Computed values

Crystal; Theory; Remark; Result
one adsorbed Cl atom on an Al(111) substrate; r²SCAN+rVV10; -; "closest Al separation at the diffusion saddle point (lowest-barrier hop) 2.45 Å; height above the topmost atom of the clean surface at the saddle point of the lowest-barrier hop 2.14 Å; magnitude of the adatom's Hirshfeld spin moment at the transition state of the lowest-barrier hop 0.00 μ_B"
single F adatom on clean AlN(10-10); r²SCAN+rVV10; -; "shortest adatom–Al bond length at the global-minimum site 1.66 Å; z_ad − z_top(clean) at the lowest-energy site 1.73 Å; atoms-in-molecules (AIM) charge at the lowest-energy site -0.89 e; abs(m_s) of the adatom from Hirshfeld partitioning, lowest-energy adsorption site 0.01 μ_B"
single Ru adatom on Cu(100) with Al in a quarter of its top layer; r²SCAN+rVV10; the added element's arrangement is assumed; "closest Al separation at the diffusion saddle point (lowest-barrier hop) 2.34 Å; height above the topmost atom of the clean surface at the saddle point of the lowest-barrier hop 1.75 Å; q_Bader(TS), lowest-barrier hop -0.52 e; magnitude of the adatom's Hirshfeld spin moment at the transition state of the lowest-barrier hop 2.10 μ_B"
single Ru adatom on Ta(110) with Al in a quarter of its top layer; r²SCAN+rVV10; the added element's arrangement is assumed; "shortest adatom–Al bond length at the global-minimum site 2.42 Å; z_ad − z_top(clean) at the lowest-energy site 1.28 Å; atoms-in-molecules (AIM) charge at the lowest-energy site -1.50 e; abs(m_s) of the adatom from Hirshfeld partitioning, lowest-energy adsorption site 0.00 μ_B"